Simulation summary

Within r2SCAN, CuPdP2 (P-3m1) is found to have a volume per atom of 14.9 Å³ per atom. Within PET-OMat-S (machine-learned potential), AlNiRuZr (F-43m) is found to have a lowest zone-center optical phonon frequency (negative if imaginary) of 163.6 cm-1.